Simulation summary

formula, symmetry, functional, remark, formation energy per atom [eV/atom]
Ta3Ge2Si4, C222, DFT-HSE06, -, -0.44
orthorhombic CaMg3O4, "Cmmm, no. 65", PBEsol+D3, doubtful: it includes the strain energy of another functional's geometry, -2.94
orthorhombic OSY, "Cmce, no. 64", DFT (LDA), doubtful: it includes the strain energy of another functional's geometry, -2.95
Na2CdSnSeS3, P1, MACE-MPA-0 (machine-learned potential), -, -0.79
monoclinic As2O2S3Sr2, "C2/m, no. 12", PBEsol+D3(BJ), doubtful: it includes the strain energy of another functional's geometry, -1.61
rhombohedral Al2In, "R-3m, no. 166", DFT-PBEsol, -, 0.28
triclinic Cd6S2SeTe3, "P1, no. 1", DFT (LDA), -, -0.45
tetragonal BIn3Sb4, "I-42m, no. 121", DFT-HSE06, -, 0.00
monoclinic Ag2LiNbS2Se2, "P2, no. 3", DFT-HSE06, -, -0.80
tetragonal BGa3P4, "P-4m2, no. 115", DFT-PBEsol, -, -0.26
cubic Ni3Ta, "Pm-3m, no. 221", OFR2, -, -0.19
TaIrAl, P-62m, MS1, -, -0.69
Na2SnZrSe4, P2/m, DFT-r2SCAN, -, -1.24
CaAgGeSi2, I4mm, PET-OMat-S (machine-learned potential), -, -0.12
tetragonal BaLaO5Zr2, "P4/mmm, no. 123", DFT-r2SCAN, -, -3.27
ZrTiPd, I4mm, DFT-PBEsol, -, -0.46
monoclinic Au2CaS3SnTe, "Cm, no. 8", DFT-HSE06, doubtful: it includes the strain energy of another functional's geometry, -0.59
Ta4C3O, Pm-3m, TM, -, -0.81
tetragonal GaIrNSr2, "P4/mmm, no. 123", DFT (LDA), -, -0.74
cubic IrNbTaTi, "F-43m, no. 216", r²SCAN+SOC, -, -0.54
monoclinic Mg2O4Zr, "C2/m, no. 12", SevenNet-0 (machine-learned potential), -, -2.95
orthorhombic O2PbSr, "Pmc21, no. 26", rVV10, -, -2.10
MgIrGa, I4mm, RPA@r²SCAN, doubtful: it includes the strain energy of another functional's geometry, -0.43
orthorhombic Au3La2Zn, "Pmm2, no. 25", DFT-PBEsol, -, -0.73